{"formula": "aqueous cleavage of the Si-O bond of Si(CH3)3-OSi(CH3)2(OSi(CH3)3) by acid hydrolysis with H3O⁺", "case": "1 M etchant, +3 explicit H2O, direct reaction, no adduct formed", "xc": "ωB97M-V/C-PCM//B3LYP-D4", "remark": "this method missed its lab check; the change with temperature is unreliable; probably too high, as the hydronium must stay beside the bond", "decadic logarithm of the Eyring–Polanyi rate per bond in s⁻¹ at 80 °C with etchant at 1 mol dm⁻³": -1.2, "decadic logarithm of the Eyring–Polanyi rate per bond in s⁻¹ at 160 °C with etchant at 1 mol dm⁻³": 0.0}
{"formula": "hydrolytic cleavage of the aluminum–oxygen bond of the Al2O3 model compound Al(OH)2(H2O)-OAl(OH)2(H2O) facilitated by aqueous NH3", "case": "1 M etchant, +3 explicit H2O, hydrolytic cleavage", "xc": "ωB97M-V/C-PCM//B3LYP-D4", "remark": "this method missed its lab check; the change with temperature is unreliable; the metal has fewer neighbors than in many solids, so may react far more easily than its film; the metal may hold too few waters; ωB97M-V's barriers on metals are below measured ones; forms with a further bridge, which can be much lower, were left out", "decadic logarithm of the Eyring–Polanyi rate per bond in s⁻¹ at 80 °C with etchant at 1 mol dm⁻³": 7.6}
{"formula": "aqueous cleavage of the Ti-N bond of Ti(OOH)(OH)2-NHTi(OH)3 (a cluster model of titanium nitride in peroxide) by HF with H3O⁺", "case": "explicit solvation by 3 extra waters, 1 molar etchant in preassociated form, bond from metal to entering group formed first", "xc": "LC-ωPBE-D3(BJ)/SMD//B3LYP-D4", "remark": "this method missed its lab check; the change with temperature is unreliable; rough, as its top isn't a saddle; the metal has fewer neighbors than in many solids, so may react far more easily than its film; the metal may hold too few waters; ωB97M-V's barriers on metals are below measured ones; forms with a further bridge, which can be much lower, were left out", "log10 of the per-bond transition state theory rate in s⁻¹ at 80 °C with 1 M preformed etchant complex": 8.8}
{"formula": "aqueous cleavage of the Si-O bond of SiF-O at a corner of the cube Si8O12, whose other corners bear H (a cluster model of SiO2) by water", "case": "associative reaction in pure water with 3 more waters included explicitly", "xc": "PBE0-D3(BJ)/SMD//B3LYP-D4", "remark": "this method missed its lab check; the change with temperature is unreliable", "decadic logarithm of the Eyring–Polanyi rate per bond in s⁻¹ at 80 °C in neat water": 1.9, "decadic logarithm of the Eyring–Polanyi rate per bond in s⁻¹ at 160 °C in neat water": 2.3}
{"formula": "solution-phase oxidation by HO2⁻ of the Ge–Si linkage in GeH(SiH3)(OH)–SiH3 (a cluster mimicking SiGe, with water as solvent)", "case": "with 3 extra water molecules treated explicitly, 1 mol L⁻¹ etchant, oxidation via a multistep mechanism", "xc": "r2SCAN-D4/SMD//B3LYP-D4", "remark": "this method missed its lab check; the change with temperature is unreliable; ωB97M-V's barriers for Ge and SiGe are far above those from measured etch rates", "decadic logarithm of the Eyring–Polanyi rate per bond in s⁻¹ at 80 °C with etchant at 1 mol dm⁻³": 8.1}
{"formula": "aqueous Mo-O scission with OH⁻ as the etching species (MoO2(OH)-OMoO2OH cluster for MoO3)", "case": "1 M etchant, +3 explicit H2O, hydrolytic cleavage", "xc": "r2SCAN-D4/SMD//B3LYP-D4", "remark": "this method missed its lab check; the change with temperature is unreliable; the metal has fewer neighbors than in many solids, so may react far more easily than its film; the metal may hold too few waters; ωB97M-V's barriers on metals are below measured ones; forms with a further bridge, which can be much lower, were left out", "decadic logarithm of the Eyring–Polanyi rate per bond in s⁻¹ at 80 °C with etchant at 1 mol dm⁻³": 8.3}
{"formula": "the aqueous oxidation of the Si-Ge bond of SiF3-GeH3 (a cluster model of SiGe) by HO2⁻", "case": "3 further explicit waters, etchant at 1 mol/L, multistep oxidation", "xc": "LC-ωPBE-D3(BJ)/SMD//B3LYP-D4", "remark": "this method missed its lab check; the change with temperature is unreliable; ωB97M-V's barriers for Ge and SiGe are far above those from measured etch rates", "decadic logarithm of the Eyring–Polanyi rate per bond in s⁻¹ at 80 °C with etchant at 1 mol dm⁻³": 3.6}
{"formula": "aqueous cleavage of the Ge-S bond of Ge(OH)3-SGeH3 (a cluster model of sulfur-passivated germanium) by acid hydrolysis with H3O⁺", "case": "3 additional explicit H₂O, etchant at 1 mol L⁻¹, associative reaction path", "xc": "ωB97M-V/C-PCM//B3LYP-D4", "remark": "this method missed its lab check; the change with temperature is unreliable; probably too high, as the hydronium must stay beside the bond", "decadic logarithm of the Eyring–Polanyi rate per bond in s⁻¹ at 80 °C with etchant at 1 mol dm⁻³": -4.3, "decadic logarithm of the Eyring–Polanyi rate per bond in s⁻¹ at 160 °C with etchant at 1 mol dm⁻³": -3.2}
{"formula": "aqueous cleavage of the Si-O bond of Si(OH)3-OCH3 (a cluster model of deposited SiO2) by HF", "case": "3 additional explicit H₂O, etchant at 1 mol L⁻¹, associative reaction path", "xc": "r2SCAN-D4/SMD//B3LYP-D4", "remark": "this method missed its lab check; the change with temperature is unreliable", "decadic logarithm of the Eyring–Polanyi rate per bond in s⁻¹ at 80 °C with etchant at 1 mol dm⁻³": 3.0}
{"formula": "the aqueous cleavage of the Si-As bond of Si(OH)3-AsH2 (a cluster model of arsenic-doped silicon) by F⁻", "case": "3 further explicit waters, etchant at 1 mol/L, associative path", "xc": "PBE0-D3(BJ)/SMD//B3LYP-D4", "remark": "this method missed its lab check; the change with temperature is unreliable", "decadic logarithm of the Eyring–Polanyi rate per bond in s⁻¹ at 80 °C with etchant at 1 mol dm⁻³": 4.3}
{"formula": "the aqueous cleavage of the Si-N bond of Si(NH2)3-N(CH3)SiH3 (a cluster model of SiCN) by H3PO4", "case": "3 further explicit waters, etchant at 1 mol/L, associative path", "xc": "PBE0-D3(BJ)/SMD//B3LYP-D4", "remark": "this method missed its lab check; the change with temperature is unreliable; probably overstates the barrier, as another protonated group would leave first; ωB97M-V's Si-N barriers are far below those from measured etch rates", "decadic logarithm of the Eyring–Polanyi rate per bond in s⁻¹ at 80 °C with etchant at 1 mol dm⁻³": 6.4, "decadic logarithm of the Eyring–Polanyi rate per bond in s⁻¹ at 160 °C with etchant at 1 mol dm⁻³": 7.5}
{"formula": "Ge(GeH3)2(OH)-SiH3 + H2O2 reaction in water (Ge–Si bond oxidation, cluster model of SiGe)", "case": "with 3 extra water molecules treated explicitly, 1 mol L⁻¹ etchant, oxidation via a multistep mechanism", "xc": "PBE0-D3(BJ)/SMD//B3LYP-D4", "remark": "this method missed its lab check; the change with temperature is unreliable; ωB97M-V's barriers for Ge and SiGe are far above those from measured etch rates", "decadic logarithm of the Eyring–Polanyi rate per bond in s⁻¹ at 80 °C with etchant at 1 mol dm⁻³": -1.5}
{"formula": "Si–Si bond scission by HF2⁻ in water for the silicon model cluster Si(OH)F2–SiH3", "case": "3 additional explicit H₂O, etchant at 1 mol L⁻¹, associative reaction path", "xc": "DLPNO-CCSD(T)/CBS//B3LYP-D4 plus ωB97M-V/SMD solvation", "remark": "this method missed its lab check; the change with temperature is unreliable", "decadic logarithm of the Eyring–Polanyi rate per bond in s⁻¹ at 80 °C with etchant at 1 mol dm⁻³": 2.6}
{"formula": "aqueous cleavage of the Si-H bond of Si(BH3⁻)(SiH3)(OH)-H (a cluster model of silicon with boron) by F⁻", "case": "3 additional explicit H₂O, etchant at 1 mol L⁻¹, associative reaction path", "xc": "DLPNO-CCSD(T)/CBS//B3LYP-D4 plus ωB97M-V/SMD solvation", "remark": "this method missed its lab check; the change with temperature is unreliable; continuum solvation is poor at so high a charge", "decadic logarithm of the Eyring–Polanyi rate per bond in s⁻¹ at 80 °C with etchant at 1 mol dm⁻³": -6.1}
{"formula": "aqueous cleavage of the Si-O bond of Si(OH)-O at a bridgehead of the cage Si(OSiH2O)3SiH (a cluster model of SiO2) by HF2⁻", "case": "3 additional explicit H₂O, etchant at 1 mol L⁻¹, associative reaction path", "xc": "LC-ωPBE-D3(BJ)/SMD//B3LYP-D4", "remark": "this method missed its lab check; the change with temperature is unreliable", "decadic logarithm of the Eyring–Polanyi rate per bond in s⁻¹ at 80 °C with etchant at 1 mol dm⁻³": 3.5}
{"formula": "aqueous cleavage of the Sb-O bond of Sb(OH)2-OSb(OH)2 (a cluster model of the native oxide of a III-V compound of Sb) by H3PO4", "case": "3 additional explicit H₂O, etchant at 1 mol L⁻¹, associative reaction path", "xc": "LC-ωPBE-D3(BJ)/SMD//B3LYP-D4", "remark": "this method missed its lab check; the change with temperature is unreliable", "decadic logarithm of the Eyring–Polanyi rate per bond in s⁻¹ at 80 °C with etchant at 1 mol dm⁻³": 8.2, "decadic logarithm of the Eyring–Polanyi rate per bond in s⁻¹ at 160 °C with etchant at 1 mol dm⁻³": 6.8}
{"formula": "solution-phase oxidation by ClO⁻ of the Ge–Si linkage in Ge(SiH3)(OH)2–SiH3 (a cluster mimicking SiGe, with water as solvent)", "case": "with 3 extra water molecules treated explicitly, 1 mol L⁻¹ etchant, oxidation via a multistep mechanism", "xc": "ωB97M-V/C-PCM//B3LYP-D4", "remark": "this method missed its lab check; the change with temperature is unreliable; ωB97M-V's barriers for Ge and SiGe are far above those from measured etch rates", "decadic logarithm of the Eyring–Polanyi rate per bond in s⁻¹ at 80 °C with etchant at 1 mol dm⁻³": 6.2}
{"formula": "aqueous cleavage of the Ge-O bond of GeH2(GeH3)-OH (a cluster model of germanium) by F⁻", "case": "3 additional explicit H₂O, etchant at 1 mol L⁻¹, associative reaction path", "xc": "r2SCAN-D4/SMD//B3LYP-D4", "remark": "this method missed its lab check; the change with temperature is unreliable; rough, as its top isn't a saddle", "decadic logarithm of the Eyring–Polanyi rate per bond in s⁻¹ at 80 °C with etchant at 1 mol dm⁻³": 0.4}
{"formula": "Si–N bond rupture upon HF attack on the silicon nitride model compound Si(NH2)3-NHSi(OH)3 in aqueous media", "case": "3 additional explicit H₂O, etchant at 1 mol L⁻¹, associative reaction path", "xc": "LC-ωPBE-D3(BJ)/SMD//B3LYP-D4", "remark": "this method missed its lab check; the change with temperature is unreliable; probably overstates the barrier, as another protonated group would leave first; ωB97M-V's Si-N barriers are far below those from measured etch rates", "decadic logarithm of the Eyring–Polanyi rate per bond in s⁻¹ at 80 °C with etchant at 1 mol dm⁻³": 7.4}
{"formula": "cleavage of the Si–N bond of Si(OH)2-NH in cyclic Si(OH)2NH(SiH2NH), a cluster model for silicon nitride, by aqueous HF2⁻", "case": "3 additional explicit H₂O, etchant at 1 mol L⁻¹, associative reaction path", "xc": "LC-ωPBE-D3(BJ)/SMD//B3LYP-D4", "remark": "this method missed its lab check; the change with temperature is unreliable; ωB97M-V's Si-N barriers are far below those from measured etch rates", "decadic logarithm of the Eyring–Polanyi rate per bond in s⁻¹ at 80 °C with etchant at 1 mol dm⁻³": 4.7}
{"formula": "aqueous ZrF3-OZr(OH)3 + H2O2 reaction (Zr–O cleaved, etchant O–O bond preserved, ZrO2 cluster model)", "case": "3 extra explicit H2O, [etchant] = 1 M, incoming ligand coordinates to the metal first", "xc": "ωB97M-V/C-PCM//B3LYP-D4", "remark": "this method missed its lab check; the change with temperature is unreliable; the metal has fewer neighbors than in many solids, so may react far more easily than its film; the metal may hold too few waters; ωB97M-V's barriers on metals are below measured ones; forms with a further bridge, which can be much lower, were left out", "decadic logarithm of the Eyring–Polanyi rate per bond in s⁻¹ at 80 °C with etchant at 1 mol dm⁻³": 4.3}
{"formula": "the aqueous cleavage of the Si-O bond of SiF3-OSi(OH)3 (a cluster model of SiO2) by HF with H3PO4", "case": "3 further explicit waters, etchant at 1 mol/L, its parts already together, associative path", "xc": "PBE0-D3(BJ)/SMD//B3LYP-D4", "remark": "this method missed its lab check; the change with temperature is unreliable", "log10 of the per-bond transition state theory rate in s⁻¹ at 80 °C with 1 M preformed etchant complex": 5.1, "log10 of the per-bond transition state theory rate in s⁻¹ at 160 °C with 1 M preformed etchant complex": 4.3}
{"formula": "aqueous oxidation of the Ge-Ge bond of Ge(GeH3)(SiH3)(OH)-GeH3 (a cluster model of SiGe) by HO2⁻", "case": "3 additional explicit water molecules, 1 M etchant, single-step oxidation", "xc": "PBE0-D3(BJ)/SMD//B3LYP-D4", "remark": "this method missed its lab check; the change with temperature is unreliable; ωB97M-V's barriers for Ge and SiGe are far above those from measured etch rates", "decadic logarithm of the Eyring–Polanyi rate per bond in s⁻¹ at 80 °C with etchant at 1 mol dm⁻³": 0.9}
{"formula": "Si–N bond rupture upon HF attack on the silicon nitride model compound SiH(OH)2-NHSiH3 in aqueous media", "case": "3 additional explicit H₂O, etchant at 1 mol L⁻¹, associative reaction path", "xc": "ωB97M-V/C-PCM//B3LYP-D4", "remark": "this method missed its lab check; the change with temperature is unreliable; ωB97M-V's Si-N barriers are far below those from measured etch rates", "decadic logarithm of the Eyring–Polanyi rate per bond in s⁻¹ at 80 °C with etchant at 1 mol dm⁻³": 3.4}
{"formula": "rupture of the Si–Cl bond in Si(OH)3-Cl on reaction with F⁻ in aqueous medium", "case": "3 additional explicit H₂O, etchant at 1 mol L⁻¹, associative reaction path", "xc": "ωB97M-V/C-PCM//B3LYP-D4", "remark": "this method missed its lab check; the change with temperature is unreliable", "decadic logarithm of the Eyring–Polanyi rate per bond in s⁻¹ at 80 °C with etchant at 1 mol dm⁻³": 8.4}
{"formula": "HBr-induced splitting of Ge(OH)3-OGe(OH)3 (GeO2 model cluster) at its Ge–O bond under aqueous conditions", "case": "1 M pre-complexed etchant, +3 explicit H2O, associative route", "xc": "PBE0-D3(BJ)/SMD//B3LYP-D4", "remark": "this method missed its lab check; the change with temperature is unreliable", "log10 of the per-bond transition state theory rate in s⁻¹ at 80 °C with 1 M preformed etchant complex": 5.4}
{"formula": "the aqueous cleavage of the Sn-O bond of Sn(OH)3-OZn(OH)(H2O)2 (a cluster model of an oxide of In, Ga, Zn or Sn, such as IGZO or ITO) by water", "case": "3 further explicit waters, in pure water, hydrolysis", "xc": "LC-ωPBE-D3(BJ)/SMD//B3LYP-D4", "remark": "this method missed its lab check; the change with temperature is unreliable; the metal has fewer neighbors than in many solids, so may react far more easily than its film; the metal may hold too few waters; ωB97M-V's barriers on metals are below measured ones; forms with a further bridge, which can be much lower, were left out", "decadic logarithm of the Eyring–Polanyi rate per bond in s⁻¹ at 80 °C in neat water": 5.6, "decadic logarithm of the Eyring–Polanyi rate per bond in s⁻¹ at 160 °C in neat water": 6.8}
{"formula": "aqueous oxidation of the Si-H bond of Si(OSiH3)3-H (a cluster model of silicon's native oxide) by H2O2 with HCl", "case": "3 extra explicit H2O, preassociated etchant at 1 mol/L, multistep oxidation", "xc": "LC-ωPBE-D3(BJ)/SMD//B3LYP-D4", "remark": "this method missed its lab check; the change with temperature is unreliable", "log10 of the per-bond transition state theory rate in s⁻¹ at 80 °C with 1 M preformed etchant complex": -9.2}
{"formula": "aqueous oxidation of the Si-H bond of Si(SiH3)3-H (a cluster model of silicon) by H2O2 with H3O⁺", "case": "microsolvated by 3 additional waters, 1 M etchant with its components preassociated, oxidation in a single step", "xc": "LC-ωPBE-D3(BJ)/SMD//B3LYP-D4", "remark": "this method missed its lab check; the change with temperature is unreliable", "log10 of the per-bond transition state theory rate in s⁻¹ at 80 °C with 1 M preformed etchant complex": -12.3}
{"formula": "aqueous-phase Si–O bond scission in the SiO2 cluster model Si(OH)2F-OSi(OH)3 by HF in the presence of H3PO4", "case": "1 M pre-complexed etchant, +3 explicit H2O, associative route", "xc": "ωB97M-V/C-PCM//B3LYP-D4", "remark": "this method missed its lab check; the change with temperature is unreliable", "log10 of the per-bond transition state theory rate in s⁻¹ at 80 °C with 1 M preformed etchant complex": 2.6, "log10 of the per-bond transition state theory rate in s⁻¹ at 160 °C with 1 M preformed etchant complex": 2.1}
{"formula": "the aqueous cleavage of the Ge-H bond of GeH(GeH3)(OH)-H (a cluster model of germanium) by HF", "case": "3 further explicit waters, etchant at 1 mol/L, direct path with no adduct", "xc": "PBE0-D3(BJ)/SMD//B3LYP-D4", "remark": "this method missed its lab check; the change with temperature is unreliable; ωB97M-V's barriers for Ge and SiGe are far above those from measured etch rates", "decadic logarithm of the Eyring–Polanyi rate per bond in s⁻¹ at 80 °C with etchant at 1 mol dm⁻³": -5.7}
{"formula": "aqueous cleavage of the Si-O bond of SiF3-OAs(OH)2 (a cluster model of arsenic-doped oxide) by water", "case": "associative reaction in pure water with 3 more waters included explicitly", "xc": "PBE0-D3(BJ)/SMD//B3LYP-D4", "remark": "this method missed its lab check; the change with temperature is unreliable", "decadic logarithm of the Eyring–Polanyi rate per bond in s⁻¹ at 80 °C in neat water": 7.6, "decadic logarithm of the Eyring–Polanyi rate per bond in s⁻¹ at 160 °C in neat water": 7.0}